DFT results

LaGa2Si2 (P-3m1), (11-20) surface, 12.8 Å film by DFT-PBEsol -> work function φ 3.81 eV
Ba2YMoO6(110) slab (No. 225), 11.8 Å film by DFT-r2SCAN -> work function φ 3.02 eV
AuCu2In4, (100) film, about 11 Å thick (on the ordered crystal's own axes), with Ag for the outermost In by DFT-HSE06 -> work function φ 3.98 eV
Co8Al(101) slab (No. 139), 9.4 Å film by DFT-HSE06 -> work function φ 4.07 eV
ordered Mg0.5Zn0.5O, (001) film, about 12 Å thick ({110} on the underlying cubic axes), with Sn for the outermost Zn by DFT (LDA) -> work function φ 4.28 eV
Cu8Al3(100) slab (No. 12), 4.0 Å film by DFT-PBEsol -> work function φ 4.53 eV
SrMgCu2Ga2(11-20) slab (No. 164), 8.5 Å film by HSE12 -> work function φ 3.60 eV
PtAg5(10-10) slab (No. 189), 17.0 Å film by DFT-PBEsol -> work function φ 4.33 eV
Sr3Au2Sn2(001) slab (No. 12), 22.7 Å film by DFT-PBEsol -> work function φ 3.31 eV
YNi2Zn(001) slab (No. 51), 6.5 Å film by DFT-PBEsol -> work function φ 3.57 eV
ordered Hf0.25Zr0.5Ti0.25N(11-20) slab (No. 156), 4.6 Å film by r2SCAN+SOC -> work function φ 3.71 eV
Ta5Rh4Pd (P4/mmm), (101) surface, 5.6 Å film by DFT-HSE06 -> work function φ 4.19 eV
CrAl3(0001) slab (No. 194), 6.8 Å film by WC -> work function φ 4.28 eV
LuLaO2(11-20) slab (No. 166), 8.4 Å film by WC -> work function φ 2.10 eV
YHfNi2Al4 (Amm2), (010) surface, 8.1 Å film by r2SCAN+rVV10 -> work function φ 4.24 eV
HfNb2N(100) slab (No. 129), 4.9 Å film by DFT-r2SCAN -> work function φ 3.50 eV
Ti2MoGa2(100) slab (No. 127), 13.5 Å film by BEEF-vdW -> work function φ 4.42 eV
CrPtNi3(010) slab (No. 12), 7.2 Å film by BEEF-vdW -> work function φ 5.08 eV
ScAgZn2(110) slab (No. 216), 11.3 Å film by DFT-HSE06 -> work function φ 3.99 eV
Co3Pt4Ni (I4/mmm), (100) surface, 3.8 Å film by DFT-HSE06 -> work function φ 5.07 eV
VW (P4/nmm), (001) surface, 12.2 Å film by r2SCAN+SOC -> work function φ 4.18 eV
NbF4 (niobium tetrafluoride) (No. 139), sheet, 1 layer by optPBE-vdW -> work function φ 5.54 eV
Co2WSi2(100) slab (No. 139), 5.3 Å film by HSE12s -> work function φ 5.04 eV
Zr2TiIr2In3 (Amm2), (010) surface, 19.3 Å film by MS-B86bl -> work function φ 3.69 eV
KEuPdO3(100) slab (No. 12), 18.9 Å film by DFT-PBEsol -> work function φ 3.00 eV
TiNb2Zn6 (P6/mmm), (10-10) surface, 12.6 Å film by DFT-PBEsol -> work function φ 4.82 eV
V7Rh (I4/mmm), (100) surface, 8.4 Å film by DFT-HSE06 -> work function φ 4.74 eV
Hf2TaS3Se3 (No. 146), sheet, 2 layers by rVV10 (remark: doubtful) -> work function φ 5.08 eV
Zr2TiTe6, neutral Ti-on-Zr antisite in a sheet, 27-atom cell by r2SCAN+SOC -> work function φ 5.01 eV
WPt4 (I4/m), (110) surface, 8.8 Å film by DFT-r2SCAN -> work function φ 4.99 eV
Sr2Ag2NiO2Se2(100) slab (No. 139), 5.9 Å film by DFT-r2SCAN -> work function φ 3.75 eV
LaSc2Ga2(100) slab (No. 139), 8.8 Å film by DFT-PBEsol -> work function φ 3.22 eV